DFT results

α-elemental tin in Fd-3m; r²SCAN; incompressibility 44 GPa [experiment: bulk modulus = 42.5 GPa (semiconducting form)]